compound; space group; case; functional; remark; E_f [eV]
BaIrGa2; P63/mmc; neutral H interstitial, 32-atom cell, from the pure elements; r²SCAN; -; -0.55
ScIn2Al3N6; Cm, monoclinic; neutral antisite Al on the In sublattice (site 1 of 2), 36-atom supercell, referenced to the pure elements; PBEsol; -; -2.93
Ca2PdIn; P4/mmm, tetragonal; neutral antisite Ca on the Pd sublattice, 32-atom supercell, referenced to the pure elements; PET-OMat-S (machine-learned potential); doubtful: it relaxed to a cell whose proportions differ from the given one's by over 8%; 2.00
Mn3Fe3Pt2Ni4; P2/m, monoclinic; neutral antisite Ni on the Mn sublattice (next to 4 Mn, 4 Ni and 4 Pt), 36-atom supercell, referenced to the pure elements; PBEsol; -; -0.21
YSc3Al2N6; C2/m; neutral N vacancy (next to 3 Al, 2 Sc and 1 Y), 36-atom cell, from the pure elements; SCAN+rVV10; doubtful: it includes the strain energy of another functional's geometry; 3.98
HfTi4Te10; P-3m1, trigonal; neutral vacant Ti site (site 1 of 2), 45-atom supercell, referenced to the pure elements; HSE06+D3(BJ); doubtful: it includes the strain energy of another functional's geometry; 4.77
Zr5Ag; P4/mmm, tetragonal; neutral vacant Zr site (site 1 of 3), 24-atom cell, Ag-rich growth conditions; HSE06; doubtful: it includes the strain energy of another functional's geometry; 2.34
HfPtPd2; Cmcm, orthorhombic; neutral antisite Pt on the Hf sublattice, 32-atom supercell, referenced to the pure elements; r²SCAN; -; 3.63
L12 ScAl3; -; neutral vacant Al site, 32-atom cell, Sc-rich growth conditions; PET-OMat-S (machine-learned potential); -; 0.85
Ba2CoAgN; P4/mmm, tetragonal; neutral vacant Ag site, 30-atom supercell, referenced to the pure elements; r²SCAN; -; 0.27
NaCaLuH6; P-6, hexagonal; neutral interstitial He atom, 27-atom supercell, referenced to the pure elements; r²SCAN; -; 0.77
Sc5Ga2Te; Fmmm, orthorhombic; neutral vacant Sc site (12-fold site), 32-atom supercell, referenced to the pure elements; PET-OMAD-S (machine-learned potential); -; 1.80
GaAlPSb; P2/m, monoclinic; neutral antisite P on the Sb sublattice, 32-atom supercell, referenced to the pure elements; r²SCAN; -; -0.93
Hf3PdNiAuAl3; P3, trigonal; neutral interstitial H atom, 27-atom supercell, referenced to the pure elements; PET-OMat-S (machine-learned potential); -; 0.07
SrLa3Rh8; R3m, rhombohedral; neutral antisite Sr on the La sublattice (next to 1 La, 12 Rh and 3 Sr), 36-atom supercell, referenced to the pure elements; r²SCAN; -; 1.27
Ca3BiO6; R-3, rhombohedral; neutral vacant Bi site (site 2 of 2), 40-atom supercell, referenced to the pure elements; MACE-MPA-0 (machine-learned potential); -; 4.91
ZrTiSe2Te2; -; neutral antisite Te on the Se sublattice in a sheet, 36-atom supercell, referenced to the pure elements; PBEsol; -; 0.70
MgSc2In; Cmcm; neutral Mg vacancy, 32-atom cell, from the pure elements; HSE06; doubtful: it includes the strain energy of another functional's geometry; 1.41
La4YLuO9; Cm, monoclinic; neutral vacant O site (next to 2 La and 2 Lu), 30-atom supercell, referenced to the pure elements; r²SCAN; -; 6.88
Ca3La5; P4/mmm; neutral Ca vacancy (next to 12 Ca), 32-atom cell, La-rich; WC; doubtful: it includes the strain energy of another functional's geometry; 1.85
MoPd9Ag2; P4/mmm, tetragonal; neutral interstitial O atom, 24-atom supercell, referenced to the pure elements; r²SCAN; -; 0.03
TiAl2; P63/mmc, hexagonal; neutral vacant Ti site, 36-atom cell, Ti-rich growth conditions; revTPSS; doubtful: it includes the strain energy of another functional's geometry; 3.26
ZrTa2Pt2Se10; P-3m1; neutral Se vacancy (site 5 of 5), 45-atom cell, from the pure elements; HSE06+D3(BJ); doubtful: it includes the strain energy of another functional's geometry; 2.50
CeCr2CSi2; P4/mmm, tetragonal; neutral C interstitial, 24-atom supercell, referenced to the pure elements; PBEsol; -; 2.70
In6NP4As; R3, rhombohedral; neutral antisite As on the In sublattice (site 1 of 4), 24-atom supercell, referenced to the pure elements; LDA; doubtful: it includes the strain energy of another functional's geometry; 1.61
Mg4RhGa; I4/mcm, tetragonal; neutral vacant Rh site, 24-atom supercell, referenced to the pure elements; optB88-vdW; doubtful: it includes the strain energy of another functional's geometry; 2.06
YHf2Zr3N6; P-1, triclinic; neutral N interstitial, 36-atom supercell, referenced to the pure elements; r²SCAN; -; 2.49
Cu2ZnSiSe2Te2; Fmm2, orthorhombic; neutral vacant Zn site, 32-atom supercell, referenced to the pure elements; PET-OMAD-S (machine-learned potential); -; 0.86
ZrTa2WC4; I-4m2, tetragonal; neutral vacant Zr site, 32-atom supercell, referenced to the pure elements; vdW-DF-cx; doubtful: it includes the strain energy of another functional's geometry; 4.81
YPt2Al3; P-3m1, trigonal; neutral antisite Y on the Pt sublattice, 54-atom supercell, referenced to the pure elements; BEEF-vdW; doubtful: it includes the strain energy of another functional's geometry; 3.48
Y3PdAuAgIn3; P3; neutral In-on-Y antisite, 27-atom cell, from the pure elements; HSE06; doubtful: it includes the strain energy of another functional's geometry; 1.84
Cu2InAlO4; Pmma, orthorhombic; neutral vacant Al site, 32-atom supercell, referenced to the pure elements; r²SCAN; -; 9.76